DFT results

cyclo[C(CHCH)CHCHCHCHCH]* + * → cyclo[C(CHC)CHCHCHCHCH]* + H* over Ru(10-15) by rev-vdW-DF2 (remark: this method missed its lab check) -> barrier height from the adsorbed reactant to the transition state 0.38 eV
elementary step CHC(O)O* + * → CO2* + CH* on Ir(111) by optB88-vdW//rev-vdW-DF2 (remark: the same calculation in rev-vdW-DF2 missed its lab check) -> barrier height from the adsorbed reactant to the transition state 0.65 eV
reaction MoH2(EtCp)2* → MoH2(cyclo[C(CH2CH2)CHCHCHCH])(EtCp)* + H* on Mo(110) by rev-vdW-DF2 (remark: this method missed its lab check; it probably has a faster way to split) -> barrier height from the adsorbed reactant to the transition state 0.70 eV, saddle-point energy with respect to the gaseous reactant -4.07 eV
HF(a) → F(a) + H(a) dissociation step on the Al/Co-terminated CoAl(110) facet by rev-vdW-DF2 (remark: this method missed its lab check) -> barrier height from the adsorbed reactant to the transition state 0.13 eV, saddle-point energy with respect to the gaseous reactant -0.12 eV
the reaction CH3CCH* → CH3CC* + H* on Si-terminated CoSi2(111) by r²SCAN+rVV10//rev-vdW-DF2 (remark: the same calculation in rev-vdW-DF2 missed its lab check; a much lower path may exist) -> barrier height from the adsorbed reactant to the transition state 1.72 eV, saddle-point energy with respect to the gaseous reactant -0.96 eV
AlH(CH3)I(a) → AlH(CH3)(a) + I(a) on the Al-terminated (110) face of Al3Ta by optB88-vdW//rev-vdW-DF2 (remark: the same calculation in rev-vdW-DF2 missed its lab check) -> barrier height from the adsorbed reactant to the transition state 0.35 eV, saddle-point energy with respect to the gaseous reactant -1.74 eV
reaction Ti(CH3CH(CH3)O)2N* → Ti(CH3CH(CH3)O)2* + N* on N/Ti-terminated TiN(100) by RPBE//rev-vdW-DF2 -> barrier height from the adsorbed reactant to the transition state 2.80 eV
reaction Mo(N(CH3)2)2(NH3)* → Mo(N(CH3)2)2(NH2)* + H* on Mo/N-terminated β-Mo2N(001) by RPBE//rev-vdW-DF2 (remark: the barrier may be too low, as DFT didn't follow the whole path) -> barrier height from the adsorbed reactant to the transition state 0.86 eV
elementary step CCHCHCHCHO* + * → CCHCHCHCO* + H* on Rh(211) by optB88-vdW//rev-vdW-DF2 (remark: the same calculation in rev-vdW-DF2 missed its lab check) -> barrier height from the adsorbed reactant to the transition state 0.64 eV
the reaction SiH3F* → SiH3* + F* on Si-terminated tetragonal WSi2(112) by RPBE//rev-vdW-DF2 -> barrier height from the adsorbed reactant to the transition state 0.78 eV, saddle-point energy with respect to the gaseous reactant 0.87 eV
reaction Al(CH3CH(CH2)CH3)* → Al* + CH3CH(CH2)CH3* on Al-terminated θ-CuAl2(001) by RPBE//rev-vdW-DF2 (remark: the saddle has no imaginary mode on a rigid slab) -> barrier height from the adsorbed reactant to the transition state 0.50 eV
reaction Ta((CH3)3CN)(N(CH3)2)(NH2)* → Ta((CH3)3CN)(N(CH3)2)* + NH2* on N-terminated ε-TaN(10-11) by rev-vdW-DF2 (remark: this method missed its lab check) -> barrier height from the adsorbed reactant to the transition state 0.93 eV
elementary step CH3CH2CHC* → CH3CHCHC* + H* at the Al/Ni-terminated (110) surface of NiAl by optB88-vdW//rev-vdW-DF2 (remark: the same calculation in rev-vdW-DF2 missed its lab check) -> barrier height from the adsorbed reactant to the transition state 1.15 eV
decomposition of SiHF* into SiH* and F* over the Mo/Si-terminated (110) facet of MoSi2 in its tetragonal phase by RPBE//rev-vdW-DF2 -> barrier height from the adsorbed reactant to the transition state 0.87 eV
SiF2I(a) → SiFI(a) + F(a) on the Si-terminated (10-12) face of NbSi2 by r²SCAN+rVV10//rev-vdW-DF2 (remark: the same calculation in rev-vdW-DF2 missed its lab check) -> barrier height from the adsorbed reactant to the transition state 0.65 eV
elementary step HCHO* → CH2* + O* on the Al-terminated (110) surface of γ-TiAl by RPBE//rev-vdW-DF2 (remark: a structure isn't fully relaxed; may include the slab's own magnetism) -> barrier height from the adsorbed reactant to the transition state 0.58 eV, saddle-point energy with respect to the gaseous reactant -0.66 eV